Formula; Symmetry; System; Theory; Remark; Result; experiment
titanium(IV) oxide (TiO2); Pnma; +0.75% shear strain between [100] and [010]; PBEsol+U; -; hole eff. mass (directional harmonic avg.) 3.003 m0; unstrained TiO2 (anatase, I41/amd): hole mass = 0.8 m_e (298 K)
Ba2HfZrO6; P4/mmm; -; HSE06@PBE; -; computed energy band gap 5.17 eV; -
GeSi3; R3m; -; r²SCAN; -; volume 20.7 Å^3/atom; -
NbZrC2; P4/nmm; -; SevenNet-l3i5 (machine-learned potential); without LO-TO splitting; highest-frequency Γ mode without LO–TO splitting 619 cm⁻¹; -